PbCdSTe (space group R3m) | PET-OMAD-S (machine-learned potential) | shear modulus (Hill average): 6.22 GPa | Young's modulus (Hill average): 16.89 GPa | elastic constant C11: 57.25 GPa | elastic constant C12: 47.48 GPa | elastic constant C13: 9.17 GPa | elastic constant C33: 11.11 GPa
ZnCdS2 (space group P4/mmm), 1 + 1 superlattice | DFT-r2SCAN | density of states within about 0.4 eV of the Fermi level: 0.186 states/eV per atom
Cu2PdAuSn2 (space group P4/nmm), 2 + 2 superlattice | MACE-MPA-0 (machine-learned potential) | formation energy: -0.18 eV per atom
monoclinic AlKSb (space group C2/m, No. 12) | PET-OMAD-S (machine-learned potential) | volume: 32.1 Å³ per atom